Simulation summary

Formula  Space group  Functional  Calculated energy band gap [eV]
BeZnMg6S8  Amm2  DFT-PBEsol  3.2
YZr4N4  I4/m  HISS  0.0